Simulation summary

| crystal | system | method | remark | n_defect for a 10% reduction in κ_L at 300 K [cm⁻³] | n_defect for a 50% reduction in κ_L at 300 K [cm⁻³] |
|---|---|---|---|---|---|
| beta-Si₃N₄ | Naᵢ center, q = +1, without phonon-carrier scattering, orientational average | r²SCAN + T-matrix and Boltzmann transport | this method missed its lab check on dopants that give free carriers; the defect's scattering is probably a little low; this method makes the pure crystal's conductivity far too high; a defect's relative effect may be much too large; rough, as an atom is too loosely held to be harmonic | 2.4e+19 | 3.6e+20 |